Calculated properties

Crystal; System; Functional; Remark; Result
hydroxylated α-Al2O3(0001) surface with 15.3 nm⁻² of bridging OH; reaction O-H* + Pt(MeCp)Me3 → O-Pt(MeCp)Me2* + CH4 (first ligand exchange), cell area 1.37 nm²; HSE06-D3(BJ)//r²SCAN+rVV10; -; "theoretical initial band gap E_g of the thin slab with its surface states 5.60 eV; vacuum-referenced highest occupied level of the unreacted slab -6.36 eV; lowest unoccupied energy level of the starting slab with respect to vacuum -0.76 eV; theoretical HOMO–LUMO gap of the thin slab after reaction (including surface states, any gaseous by-product removed) 4.13 eV; vacuum-aligned highest occupied eigenvalue of the slab in the final state without any gas-phase product -5.78 eV; lowest unoccupied energy level of the product slab with respect to vacuum, without any gaseous by-product -1.65 eV"
low quartz (SiO2); Na_i-Al_Si, charge +1, spin 1/2, about C1 symmetry, nucleus: Na with 6 O at 2.18 to 2.55 Å, part of the defect, 3.45 Å from the atom with the most spin; DFT-HSE06; "HSE06, which gave the structure, may spread the hole too far; the isotropic part lacks core polarization"; "²³Na isotropic hyperfine coupling constant -0.01 MHz; ²³Na dipolar hyperfine coupling T (A∥ = a_iso + 2T) 0.36 MHz"
ZrF4 (β polymorph), (-111) surface; reaction Zr* + 4 F* + 4 HI(g) → Zr vacancy + ZrI4(g) + 4 HF(g) at a top Zr atom (originally bonded to 6 F), 1.80 nm² supercell; rev-vdW-DF2//r²SCAN+rVV10; r2SCAN+rVV10 missed its lab check on which materials etch; overall reaction energy, normalized per atom removed 3.34 eV
interstitial H in amorphous InGaZnO4 (cooling rate of 270 × 10¹² K/s); realization no. 7 of the 168-atom cell; HSE06 (relaxed in HSE06) + transition-state theory with r²SCAN prefactors; "a learned potential made the glass; the activation energy is too high, to judge by measurements"; log₁₀(D₀ / cm² s⁻¹) for charge state +1, 100–400 °C -0.9
zinc-blende Si0.5Ge0.5; P_Si-P_Ge, an ordered alloy, charge 0, C3v symmetry, local vibrational mode: the only one, 2-fold degenerate; HSE06 at r²SCAN's lattice; -; harmonic wavenumber for a supercell of 64 lattice sites with single-k-point sampling 473 cm⁻¹
breaking of the Y-O bond in a cluster model of Y2O3, YF2(H2O)-OY(OH)2(H2O), by HF with H3O⁺ participation in the aqueous phase; 3 additional explicit water molecules, 1 M preassociated etchant, incoming ligand binds to the metal first; ωB97M-V/C-PCM//B3LYP-D4; "this method missed its lab check; the metal has fewer neighbors than in many solids, so may react far more easily than its film; the metal may hold too few waters; ωB97M-V's barriers on metals are below measured ones; forms with a further bridge, which can be much lower, were left out"; "Gibbs free energy barrier at 25 °C (largest rise from the reactants or any preceding minimum) 40.2 kJ mol⁻¹; decadic logarithm of the Eyring–Polanyi rate per bond in s⁻¹ at 25 °C with the pre-formed etchant complex at 1 mol dm⁻³ 5.8"
hydroxylated wurtzite ZnO(0001), with 5.6 bridging OH per nm²; "reaction O-ZnMe* + H2O → O-Zn(OH)* + CH4 (co-reactant's ligand exchange; following O-H* + ZnMe2 → O-ZnMe* + CH4; the grafted Zn is bonded to one O and one OH of the surface), 1.08 nm² cell"; ωB97M-V//r²SCAN+rVV10; "r2SCAN+rVV10 missed its lab check on barriers; a lower path may exist; the barrier may be largely the molecule's release from another site; the polar slab has an unscreened field"; "ΔE‡ (from the adsorbed state) 1.43 eV; relative energy of the transition state (zero = separated reactants) 0.33 eV; reverse reaction barrier relative to the adsorbed product state 1.30 eV"
single F atom, free-standing graphene, 21.8° tilt grain boundary of 5- and 7-rings; where the atom lands; r²SCAN+rVV10; -; "highest harmonic normal-mode frequency of the guest with all host atoms fixed 524 cm⁻¹; harmonic wavenumber ν̃ of the 2nd highest guest mode (rigid membrane) 251 cm⁻¹; 3rd highest harmonic normal-mode frequency of the guest with all host atoms frozen 220 cm⁻¹"